Calculated properties

Q: What does r2SCAN+rVV10 give for TlAuCl₄ (space group P1̄)?
A: The lowest optical vibration at Γ is 30 cm⁻¹ and the highest vibration at Γ, with the longitudinal shift is 354 cm⁻¹.

Q: What does r2SCAN+rVV10 give for CsHgSbSe₃ (space group Cmc2₁)?
A: The lowest optical vibration at Γ is -58 cm⁻¹ and the highest vibration at Γ, with the longitudinal shift is 217 cm⁻¹.

Q: What does r2SCAN+rVV10 give for β-TeI (space group C2/m)?
A: The lowest optical vibration at Γ is 31 cm⁻¹, the highest vibration at Γ, with the longitudinal shift is 177 cm⁻¹ and the mean frequency of the polar vibrations is 56 cm⁻¹.

Task: estimate the r2SCAN+rVV10 result for double perovskite Cs₂NaInF₆.
Answer: lowest optical vibration at Γ 79 cm⁻¹ and highest vibration at Γ, with the longitudinal shift 487 cm⁻¹

Q: What does r2SCAN+rVV10 give for K₂Na(BF₄)₃ (space group P3̄c1)?
A: The lowest optical vibration at Γ is 12 cm⁻¹ and the highest vibration at Γ, with the longitudinal shift is 1155 cm⁻¹.

Task: estimate the r2SCAN+rVV10 result for Ge₂PoI₂ (space group R3m).
Answer: lowest optical vibration at Γ 22 cm⁻¹, highest vibration at Γ, with the longitudinal shift 194 cm⁻¹ and mean frequency of the polar vibrations 40 cm⁻¹

Task: estimate the r2SCAN+rVV10 result for CsRb2Au3As2 (space group R-3m).
Answer: lowest optical vibration at Γ 45 cm⁻¹ and highest vibration at Γ, with the longitudinal shift 231 cm⁻¹

Q: What does r2SCAN+rVV10 give for K₂Lu₂HfO₆ (space group C2/m)?
A: The lowest optical vibration at Γ is 82 cm⁻¹ and the highest vibration at Γ, with the longitudinal shift is 603 cm⁻¹.

Task: estimate the r2SCAN+rVV10 result for ZnIBr₂Cl (space group C2/c).
Answer: lowest optical vibration at Γ 19 cm⁻¹ and highest vibration at Γ, with the longitudinal shift 307 cm⁻¹

Q: What does r2SCAN+rVV10 give for Ti2(CN2)N2 (space group P-3m1)?
A: The lowest optical vibration at Γ is 169 cm⁻¹ and the highest vibration at Γ, with the longitudinal shift is 2231 cm⁻¹.

Task: estimate the r2SCAN+rVV10 result for Pb₄SCl₆ (space group Imm2).
Answer: lowest optical vibration at Γ -31 cm⁻¹ and highest vibration at Γ, with the longitudinal shift 314 cm⁻¹

Q: What does r2SCAN+rVV10 give for Cd₂Sb₃I (space group C2/c)?
A: The lowest optical vibration at Γ is 27 cm⁻¹, the highest vibration at Γ, with the longitudinal shift is 189 cm⁻¹ and the mean frequency of the polar vibrations is 57 cm⁻¹.

Q: What does r²SCAN give for SrMgHg₂ (space group Fm3̄m)?
A: The lowest optical vibration at Γ is 53 cm⁻¹ and the highest vibration at Γ, without the longitudinal shift is 150 cm⁻¹.

Task: estimate the r2SCAN+rVV10 result for Pb₂HgO₂I₂ (space group C2/m).
Answer: lowest optical vibration at Γ 45 cm⁻¹, highest vibration at Γ, with the longitudinal shift 541 cm⁻¹ and least principal static permittivity 13.79

Task: estimate the r2SCAN+rVV10 result for CuAl₂Ge₂As₅ (space group C2).
Answer: lowest optical vibration at Γ 91 cm⁻¹ and highest vibration at Γ, with the longitudinal shift 374 cm⁻¹

Task: estimate the r2SCAN+rVV10 result for PdAsP (space group C2).
Answer: lowest optical vibration at Γ 100 cm⁻¹ and highest vibration at Γ, with the longitudinal shift 431 cm⁻¹

Task: estimate the r2SCAN+D4 result for Ho(NO₃)₃ (space group P2₁/c).
Answer: lowest optical vibration at Γ 34 cm⁻¹, highest vibration at Γ, with the longitudinal shift 1601 cm⁻¹ and least principal static permittivity 4.39

Q: What does r2SCAN+rVV10 give for chalcopyrite CdSiAs₂?
A: The lowest optical vibration at Γ is 49 cm⁻¹ and the highest vibration at Γ, with the longitudinal shift is 404 cm⁻¹.

Q: What does r2SCAN+rVV10 give for GaAlAs2 (space group P3m1)?
A: The lowest optical vibration at Γ is 44 cm⁻¹ and the highest vibration at Γ, with the longitudinal shift is 397 cm⁻¹.

Task: estimate the r2SCAN+rVV10 result for LuOI (space group P4/nmm).
Answer: lowest optical vibration at Γ 53 cm⁻¹, highest vibration at Γ, with the longitudinal shift 567 cm⁻¹ and least principal static permittivity 5.78

Q: What does r²SCAN give for SrPt3Al2 (space group P6/mmm)?
A: The lowest optical vibration at Γ is 51 cm⁻¹ and the highest vibration at Γ, without the longitudinal shift is 374 cm⁻¹.

Task: estimate the r2SCAN+rVV10 result for KLiBe₂F₆ (space group I4₁/a).
Answer: lowest optical vibration at Γ 35 cm⁻¹ and highest vibration at Γ, with the longitudinal shift 1017 cm⁻¹

Q: What does r2SCAN+rVV10 give for Na₄CdAs₂ (space group R3̄m)?
A: The lowest optical vibration at Γ is 37 cm⁻¹ and the highest vibration at Γ, with the longitudinal shift is 282 cm⁻¹.

Q: What does r2SCAN+rVV10 give for KYHgTe3 (space group Cmcm)?
A: The lowest optical vibration at Γ is 31 cm⁻¹ and the highest vibration at Γ, with the longitudinal shift is 185 cm⁻¹.

Task: estimate the r2SCAN+rVV10 result for CsBa₂SnS₄Cl (space group P2₁/c).
Answer: lowest optical vibration at Γ 38 cm⁻¹ and highest vibration at Γ, with the longitudinal shift 392 cm⁻¹

Task: estimate the r2SCAN+rVV10 result for Mg2P2Se6 (space group R-3).
Answer: lowest optical vibration at Γ 57 cm⁻¹, highest vibration at Γ, with the longitudinal shift 495 cm⁻¹ and least principal static permittivity 5.05

Q: What does r2SCAN+rVV10 give for HgCdS₂ (space group R3̄m)?
A: The lowest optical vibration at Γ is 57 cm⁻¹ and the highest vibration at Γ, with the longitudinal shift is 405 cm⁻¹.

Task: estimate the r2SCAN+rVV10 result for Sc3In3SnSe7 (space group R3).
Answer: lowest optical vibration at Γ 34 cm⁻¹ and highest vibration at Γ, with the longitudinal shift 276 cm⁻¹

Task: estimate the r2SCAN+rVV10 result for BiScB₂S₆ (space group R3̄).
Answer: lowest optical vibration at Γ 50 cm⁻¹ and highest vibration at Γ, with the longitudinal shift 865 cm⁻¹

Task: estimate the r2SCAN+rVV10 result for K4BeP2 (space group R-3m).
Answer: lowest optical vibration at Γ 55 cm⁻¹ and highest vibration at Γ, with the longitudinal shift 901 cm⁻¹

Task: estimate the r2SCAN+D4 result for Bi₂O₂S (space group Pnnm).
Answer: lowest optical vibration at Γ 15 cm⁻¹, highest vibration at Γ, with the longitudinal shift 548 cm⁻¹ and mean frequency of the polar vibrations 54 cm⁻¹

Task: estimate the r2SCAN+D4 result for YSI (space group Pmmn).
Answer: lowest optical vibration at Γ 40 cm⁻¹ and highest vibration at Γ, with the longitudinal shift 354 cm⁻¹